Simulation summary

## Pb4OF6 (P-43m)
r2SCAN results
energy above the convex hull of competing phases: 28 meV atom⁻¹

## CaLu3O2N2 (R-3m)
PBE results
volume per atom: 13.5 Å³ per atom